We ran HSE12s on orthorhombic Mg₃BeSe₂Te₂ (space group #25) and found that its computed smallest direct gap is 2.912 eV.
We ran DFT-LDA on hexagonal Al₂AgCuO₄ (space group #187) (1/1 superlattice) and found that its computed band gap is 1.13 eV.
When trigonal Zn₇CaS₅Se₃ (space group #156) is calculated with r²SCAN, the hole mass (harmonic mean over directions) is 0.465 m_e.
When tetragonal SnIn₅Mg₂Ni₄ (space group #111) is calculated with HSE, the density of states within about 0.4 eV of the Fermi level is 0.382 states/eV per atom, the highest zone-centre vibration of the computed cell is 236.3 cm⁻¹ and the energy of mixing from Ni4Mg3In5 and Ni4In5Sn3 in the P-43m structure is -3.366 meV/atom.
When tetragonal AuPtTi (space group #107) is calculated with HSE, the density of states within about 0.2 eV of the Fermi level is 0.299 states/eV per atom and the mean Fermi velocity is 5.773 10⁵ m/s.
When cubic In₃HfN₄ (space group #221) (+1.6% isotropic strain within the (110) plane) is calculated with HSE, the volume is 12.9 Å³/atom.
We ran DFT-LDA on rhombohedral GaInS₂ (space group #160) and found that its mean electron effective mass is 0.15 m_e.
We ran AM05 on rhombohedral ZnSc₂O₄ (space group #160) (at a pressure of 4 GPa) and found that its computed band gap is 2.75 eV.
We ran PET-OMat-S+D3(BJ) (machine-learned potential) on orthorhombic MgCaSrAs₂ (space group #36) and found that its formation energy is -1.11 eV/atom.
When trigonal PtZr₂S₆ (space group #164) is calculated with rVV10, the mean electron effective mass is 0.63 m_e.
We ran HSE06+D3(BJ) on trigonal HgO (space group #154) (+4.5% biaxial strain in (112̄0), no Poisson relaxation) and found that its computed smallest direct gap is 3.091 eV, its energy relative to the unstrained cell is 14.37 meV/atom and its mean in-plane stress, positive in tension is 2.752 GPa.
We ran HSE on tetragonal AlIr₂TaSr (space group #119) (fixed SrHfIr₂Al cell) and found that its computed band gap is 0.00 eV.
We ran rev-vdW-DF2 on tetragonal Sn₂ZnY (space group #129) (+1% isotropic strain within the (001) plane) and found that its volume is 23.3 Å³/atom.
We ran PBE0-1/3 on rhombohedral Ga₃Cs₃Sb₂AsH₃ (space group #146) and found that its transverse speed of sound in a polycrystal is 2.013 km/s and its elastic Debye temperature is 221.6 K.
We ran PET-MAD-S 1.6+D3(BJ) (machine-learned potential) on monoclinic Mg₈SeSTe₆ (space group #6) (+1% uniaxial strain parallel to [010]) and found that its energy relative to the unstrained cell is 0.387 meV/atom and its uniaxial stress, positive in tension is 0.404 GPa.
When hexagonal PdLaTe (space group #187) is calculated with SG4, the resistivity times mean free path, ρλ (in the basal plane) is 26.87 10⁻¹⁶ Ω m² and the resistivity times mean free path, ρλ (along c) is 8.999 10⁻¹⁶ Ω m².